1. molybdenum phosphide in #187, Ge diffusion via vacancies, on Mo's site, paired with a vacancy of Mo: PBEsol on r2SCAN geometries (remark: not checked against measurements; a structure wasn't relaxed in its final electronic state) solute–vacancy binding energy (positive = attractive) 0.29 eV